PBEsol predicts that wurtzite AlN with Mg on 8.33% of the cation sites and Si on 8.33% of the cation sites (stress-free, one quasi-random Al40Mg4Si4N48 cell) has a static dielectric constant perpendicular to c at fixed strain of 8.47 and a static dielectric constant along c at fixed strain of 9.99. PBEsol gives wurtzite AlN carrying Ca on the cation sublattice at 2.08% site occupancy and O on the anion sublattice at 2.08% site occupancy (fully relaxed, single Al47CaN47O SQS) a static dielectric constant perpendicular to c at fixed strain of 8.32 and a static dielectric constant along c at fixed strain of 9.99. r2SCAN predicts that wurtzite Al0.67Sc0.33N with Zn on 4.17% of the cation sites and Si on 4.17% of the cation sites (stress-free, one quasi-random Al28Sc16Si2Zn2N48 cell) has a static dielectric constant perpendicular to c at fixed strain of 9.66 and a static dielectric constant along c at fixed strain of 13.18. LDA predicts that wz-Al0.67Sc0.33N with a cation-site Lu concentration of 12.5% (fully relaxed, single Al26Sc16Lu6N48 SQS) has a static dielectric constant perpendicular to c at fixed strain of 10.40 and a static dielectric constant along c at fixed strain of 16.28.